Calculated properties

Q: What does HSE06 ΔSCF on r²SCAN+rVV10 geometries give for a C atom (in C2H6NZr; bonded to 3 H and N; one of 2 alike) of the adsorbed product of the step O-H* + (O)2Zr(NMe2)2* → (O)3Zr(NMe2)* + HNMe2 (earlier: Zr(NMe2)4 binds at O-H and loses NMe2 as HNMe2, then the grafted group loses NMe2 as HNMe2 to another O-H) on OH-terminated amorphous SiO2 (4.1 OH nm⁻²) (adsorbed at an areal density of 0.69/nm²) (remark: its lab check passed, but had no case like this; one small patch, and a learned potential made the glass; the surface is metastable, as it has a lower form; the product may have lower forms)?
A: The C 1s core-level binding energy (CLBE, from the surface's pre-adsorption vacuum level, aligned to one measured peak) is 291.49 eV.

Q: What does r²SCAN ΔSCF on r²SCAN+rVV10 geometries give for a C atom (in C6H17HfN3; bonded to 3 H and N; one of 5 alike) of the adsorbed product of the step O-Hf(NMe2)3* + O → O-Hf(NMe2)2(NMeCH2)* + OH (earlier: Hf(NMe2)4 binds at O-H and loses NMe2 as HNMe2) on hydroxylated monoclinic HfO2 (-111) facet with 2.3 terminal OH and 2.3 μ-OH groups per nm² (adsorbed at an areal density of 0.76/nm²) (remark: its lab check passed, but had no case like this; the product may have lower forms)?
A: The C 1s core-level binding energy (CLBE, from the surface's pre-adsorption vacuum level, aligned to one measured peak) is 290.66 eV.

Task: estimate the PBEsol ΔSCF on r²SCAN+rVV10 geometries result for a C atom (bonded to 3 H and C; one of 4 alike) of intact adsorbed SiH2(NEt2)2 on OH-terminated amorphous Al2O3 (7.2 OH nm⁻²) (adsorbed at an areal density of 0.45/nm²) (remark: its lab check passed, but had no case like this; one small patch, and a learned potential made the glass; the surface is metastable, as it has a lower form).
Answer: C 1s core-level binding energy (CLBE, from the surface's pre-adsorption vacuum level, aligned to one measured peak) 290.13 eV